{"compound": "B8P2As2BiSb3", "space_group": "Pm", "method": "PBEsol+D3", "remark": "doubtful: it includes the strain energy of another functional's geometry", "ΔE_mix vs. R3m B4PAsSb2 and R3m B4PAsBi2 [meV atom⁻¹]": 1.276}